DFT results

## WSSe in Cm, sheet, 1 layer
PBE+D3(BJ) results
remark: doubtful
ionization potential (IP): 5.8 eV

## (100)-oriented tetragonal Sr2ZrTiO6 surface in I4/m, t_film = 11.4 Å
vdW-DF-C09 results
ionization potential (IP): 5.9 eV